Crystal	Symmetry	Case	Functional	Remark	Result
Y3PdZn3Si2	P31m	neutral Y vacancy, 27-atom cell	HSE	-	average DOS within approximately ±0.4 eV of the Fermi level 0.349 states/eV per atom
HfV8Mo3	P3m1	-	SCAN+rVV10	-	average DOS within approximately ±0.4 eV of the Fermi level 0.775 states/eV per atom
Al10Nb3Ti3	Cmmm	substitutional tantalum on the niobium site (next to 12 Al), 1 in every 6 substituted	r²SCAN	-	average DOS within approximately ±0.4 eV of the Fermi level 0.485 states/eV per atom
RuZr5	P4/mmm	neutral zirconium vacancy (site 1 of 3), 24-atom supercell	r²SCAN	doubtful: the average over energy may be far from the value at the Fermi level itself, and can even change the other way	average DOS within approximately ±0.4 eV of the Fermi level 1.066 states/eV per atom
CuCo2Ta	P4/mmm	-	r²SCAN+SOC	doubtful: the average over energy may be far from the value at the Fermi level itself, and can even change the other way	average DOS within approximately ±0.4 eV of the Fermi level 0.283 states/eV per atom
Al7Ba2Ge	P-4m2	substitutional lead on the aluminum site (site 3 of 5), 1 in every 28 substituted	r²SCAN	-	average DOS within approximately ±0.4 eV of the Fermi level 0.258 states/eV per atom
Ag2Ba3	R-3	substitutional lithium on the silver site, 1 in every 12 substituted	HISS	-	average DOS within approximately ±0.4 eV of the Fermi level 0.863 states/eV per atom
Ga2Pt3Sr	P6/mmm	neutral hydrogen interstitial defect, 36-atom supercell	GGA-PBEsol	-	average DOS within approximately ±0.4 eV of the Fermi level 0.290 states/eV per atom
diplatinum silicide (Pt2Si)	P31m	substitutional lead on the platinum site (11-fold site), 1 in every 18 substituted	GGA-PBEsol	-	average DOS within approximately ±0.4 eV of the Fermi level 0.210 states/eV per atom
HfCoGe	Pnma	-	HISS	-	average DOS within approximately ±0.4 eV of the Fermi level 0.460 states/eV per atom
Sn3NiAg2La3	P-62m	-	BEEF-vdW	-	average DOS within approximately ±0.4 eV of the Fermi level 0.712 states/eV per atom
GaMnGe	P4/nmm	substitutional indium on the gallium site, 1 in every 8 substituted	HISS	-	average DOS within approximately ±0.4 eV of the Fermi level 0.249 states/eV per atom; spin polarization around the Fermi energy 5.88 %; total spin magnetic moment of the cell 33.04 Bohr magnetons; maximum local spin moment 4.331 Bohr magnetons
Ni4PtMn	P2/m	-	r²SCAN	-	average DOS within approximately ±0.4 eV of the Fermi level 0.784 states/eV per atom; spin polarization around the Fermi energy -52.14 %; G_Hill 96.59 GPa; Young's modulus (Voigt–Reuss–Hill average) 249.1 GPa; maximum local spin moment 3.813 Bohr magnetons; Hill-averaged Poisson ratio 0.290
Co4FeSb4	I4/m	-	SOGGA	-	average DOS within approximately ±0.4 eV of the Fermi level 0.795 states/eV per atom; spin polarization around the Fermi energy -23.01 %; maximum local spin moment 2.441 Bohr magnetons
W2Si	I4/mcm	Sn substituting for Si, 1 in 8	AM05	-	average DOS within approximately ±0.4 eV of the Fermi level 0.598 states/eV per atom
Sn6Au5PtSb6	P1	long dopant–dopant distance	HISS	doubtful	average DOS within approximately ±0.4 eV of the Fermi level 0.404 states/eV per atom
B2 InY	Pm-3m	neutral indium vacancy, 32-atom supercell	LDA	-	average DOS within approximately ±0.4 eV of the Fermi level 0.660 states/eV per atom
Ir3Ca5O12	P-62m	substitutional chlorine on the oxygen site (4-fold site), 1 in every 24 substituted	r²SCAN	-	average DOS within approximately ±0.4 eV of the Fermi level 0.497 states/eV per atom
ZrTiNb2N4	P3m1	-	WC	-	average DOS within approximately ±0.4 eV of the Fermi level 0.337 states/eV per atom
PdSr2Ba	Cmcm	-	MS1	-	average DOS within approximately ±0.4 eV of the Fermi level 0.724 states/eV per atom
G-phase Al16Ni7Ti6	-	substitutional iron on the nickel site (site 1 of 2), 1 in every 7 substituted	r²SCAN+rVV10	-	average DOS within approximately ±0.4 eV of the Fermi level 0.456 states/eV per atom
NiCrGe	Cmcm	neutral germanium vacancy, 24-atom supercell	HSEsol	-	average DOS within approximately ±0.4 eV of the Fermi level 0.225 states/eV per atom; total spin magnetic moment of the cell 0.002 Bohr magnetons; maximum local spin moment 3.463 Bohr magnetons
Al3Ti3Si2C4	P-3m1	neutral antisite titanium on the aluminum sublattice (6-fold site), 48-atom supercell	v2-sregTM	-	average DOS within approximately ±0.4 eV of the Fermi level 0.225 states/eV per atom
V6GaNi	Pm-3	-	v2-sregTM	-	average DOS within approximately ±0.4 eV of the Fermi level 1.261 states/eV per atom; spin polarization around the Fermi energy 8.88 %; maximum local spin moment 0.274 Bohr magnetons
Y4Rh3Au	P4/mmm	neutral Au vacancy, 32-atom cell	r²SCAN+SOC	-	average DOS within approximately ±0.4 eV of the Fermi level 0.548 states/eV per atom
Al2Cu3Ni3	R3m	neutral antisite aluminum on the copper sublattice (next to 4 Al, 1 Cu and 3 Ni), 32-atom supercell	MS-PBEl	-	average DOS within approximately ±0.4 eV of the Fermi level 0.493 states/eV per atom
BiY6Se5	C2/m	neutral boron interstitial defect, 36-atom supercell	mBEEF	-	average DOS within approximately ±0.4 eV of the Fermi level 0.407 states/eV per atom
Zn3PtBa	I4mm	neutral zinc vacancy (4-fold site), 25-atom supercell	r²SCAN	-	average DOS within approximately ±0.4 eV of the Fermi level 0.455 states/eV per atom
Ga2CuBa8	C2/m	substitutional potassium on the barium site (next to 1 Cu and 3 Ga), 6.25% K doping	r²SCAN	-	average DOS within approximately ±0.4 eV of the Fermi level 0.957 states/eV per atom
SnCuZr	P31m	neutral copper self-interstitial, 27-atom supercell	GGA-PBEsol	-	average DOS within approximately ±0.4 eV of the Fermi level 0.507 states/eV per atom
Mo3TaSe4Te4	Cm	neutral antisite tellurium on the molybdenum sublattice (site 3 of 3), 24-atom supercell	HISS	-	average DOS within approximately ±0.4 eV of the Fermi level 0.152 states/eV per atom
SrLaIr4Ge4	P4/mmm	neutral Ir-on-Ge antisite (site 1 of 2), 30-atom cell	r²SCAN	-	average DOS within approximately ±0.4 eV of the Fermi level 0.365 states/eV per atom